Computed values

| Crystal | Space group | Functional | Remark | Result |
|---|---|---|---|---|
| Mn$_{5}$Fe$_{2}$Pt$_{7}$ | P4/mmm | PET-OMat-S (machine-learned potential) | not the ground state | C$_{11}$ 138.3 GPa; C$_{12}$ 200.1 GPa; C$_{13}$ 117.0 GPa; C$_{33}$ 213.9 GPa; C$_{44}$ 82.74 GPa |
| Hg7In | Fm-3m | PET-OMat-S (machine-learned potential) | - | C$_{11}$ 20.70 GPa; C$_{12}$ 24.46 GPa; C$_{44}$ -0.06 GPa |
| In$_{4}$Cd$_{3}$ | R$\bar{3}$m | PET-OMat-S (machine-learned potential) | doubtful: it relaxed to a cell whose proportions differ from the given one's by over 8% | C$_{11}$ 47.57 GPa; C$_{12}$ 31.49 GPa; C$_{13}$ 27.44 GPa; C$_{33}$ 52.07 GPa; C$_{44}$ 4.18 GPa |
| Sc$_{2}$Pt$_{6}$B | Fm$\bar{3}$m | DFT-r2SCAN | doubtful: the cell is unstable against strain in DFT | C$_{11}$ 251.5 GPa; C$_{12}$ 197.0 GPa; C$_{44}$ -78.94 GPa |